Calculated properties

At the ωB97M-V//ωB97X-D3(BJ) level, F⁺ elimination from InHF⁺ in vacuum to yield InH (remark: not checked against measurements) shows a 0 K dissociation energy of 13.35 eV.